DFT results

PBEsol+DMFT gives the neutral Er vacancy in ErPd3S4 (Pm-3n, #223) (32-atom cell) a largest lasting moment of a d shell in the paramagnet of 0.026 μB and a largest instantaneous moment of a d shell of 0.841 μB.

PBEsol+DMFT gives Si substituting for Ge in MnFeGe (Pnma, #62) (25% Si) a largest lasting moment of a d shell in the paramagnet of 2.911 μB and a largest instantaneous moment of a d shell of 3.203 μB.

PBEsol+DMFT gives HfTi2VSe8 (P2/m) a largest lasting moment of a d shell in the paramagnet of 1.248 μB, a largest instantaneous moment of a d shell of 2.059 μB and a mass enhancement of the quasiparticles of 1.930.

PBEsol+DMFT predicts that KMnSbCl6 (P312, #149) has a largest lasting moment of a d shell in the paramagnet of 4.870 μB and a largest instantaneous moment of a d shell of 4.883 μB.

PBEsol+DMFT predicts that As substituting for Fe in Heusler MnFe2Si (1 in 16) has a largest lasting moment of a d shell in the paramagnet of 2.847 μB and a largest instantaneous moment of a d shell of 3.151 μB.

PBEsol+DMFT gives SrFeO2Cl (C2/m) (remark: not the ground state) a largest lasting moment of a d shell in the paramagnet of 4.712 μB and a largest instantaneous moment of a d shell of 4.738 μB.

PBEsol+DMFT gives a 2D sheet of PtNb2S4Se2 (C2/m, #12) (1 layer) a largest lasting moment of a d shell in the paramagnet of 0.032 μB, a largest instantaneous moment of a d shell of 1.654 μB and a mass enhancement of the quasiparticles of 1.038.

PBEsol+DMFT gives Sc2TaCo3 (P4/mmm, #123) a largest lasting moment of a d shell in the paramagnet of 0.445 μB, a largest instantaneous moment of a d shell of 1.488 μB and a mass enhancement of the quasiparticles of 1.631.

PBEsol+DMFT gives Co2PtNi4 (010) (Imm2, #44) (3.5 Å film) a largest lasting moment of a d shell in the paramagnet of 1.806 μB and a largest instantaneous moment of a d shell of 1.932 μB.

PBEsol+DMFT gives the neutral Al vacancy (12-fold site) in CrCoAl5 (P4/mmm, #123) (28-atom cell) a largest lasting moment of a d shell in the paramagnet of 2.225 μB and a largest instantaneous moment of a d shell of 2.867 μB.

PBEsol+DMFT gives the neutral C vacancy (3-fold site) in CoC4N2H8O4 (C2/m, #12) (38-atom cell) a largest lasting moment of a d shell in the paramagnet of 2.868 μB and a largest instantaneous moment of a d shell of 2.893 μB.

PBEsol+DMFT predicts that Hf5ZrCo4 (P4/mmm, #123) has a largest lasting moment of a d shell in the paramagnet of 0.512 μB, a largest instantaneous moment of a d shell of 1.506 μB and a mass enhancement of the quasiparticles of 1.655.

PBEsol+DMFT gives Nb8Rh (110) (I4/mmm, #139) (13.7 Å film) a largest lasting moment of a d shell in the paramagnet of 0.146 μB, a largest instantaneous moment of a d shell of 1.775 μB and a mass enhancement of the quasiparticles of 1.119.

PBEsol+DMFT gives Cl substituting for Se in TaMo3S6Se2 (P-6m2, #187) (1 in 8) a largest lasting moment of a d shell in the paramagnet of 0.054 μB and a largest instantaneous moment of a d shell of 1.739 μB.

PBEsol+DMFT predicts that Pd substituting for Cu in chalcopyrite CuBSe2 (I-42d, #122) (10% Pd) has a largest lasting moment of a d shell in the paramagnet of 0.048 μB and a largest instantaneous moment of a d shell of 0.451 μB.

PBEsol+DMFT gives 2H-MoTe2 (P63/mmc) a largest lasting moment of a d shell in the paramagnet of 0.058 μB and a largest instantaneous moment of a d shell of 1.785 μB.

PBEsol+DMFT predicts that Sc3Pd2 (100) (P4/mbm, #127) (7.3 Å film) has a largest lasting moment of a d shell in the paramagnet of 0.014 μB, a largest instantaneous moment of a d shell of 0.716 μB and a mass enhancement of the quasiparticles of 1.001.

PBEsol+DMFT predicts that Mn2ZnGa (P4/mmm, #123) has a largest lasting moment of a d shell in the paramagnet of 2.987 μB and a largest instantaneous moment of a d shell of 3.262 μB.

PBEsol+DMFT gives the (110) surface of Ti5NbCo4 (P4/mmm) (4.2 Å film) a largest lasting moment of a d shell in the paramagnet of 0.153 μB, a largest instantaneous moment of a d shell of 1.810 μB and a mass enhancement of the quasiparticles of 1.251.

PBEsol+DMFT gives V substituting for Ta in TaPt2Se6 (P-3m1) (1 in 4) a largest lasting moment of a d shell in the paramagnet of 2.654 μB and a largest instantaneous moment of a d shell of 2.901 μB.

PBEsol+DMFT gives a neutral Ti-on-Mn antisite defect in TiMn2S6 (P-3m1, #164) (36-atom cell) a largest lasting moment of a d shell in the paramagnet of 3.162 μB and a largest instantaneous moment of a d shell of 3.396 μB.

PBEsol+DMFT gives Mn2CoB2 (Cmmm, #65) a largest lasting moment of a d shell in the paramagnet of 1.738 μB and a largest instantaneous moment of a d shell of 2.517 μB.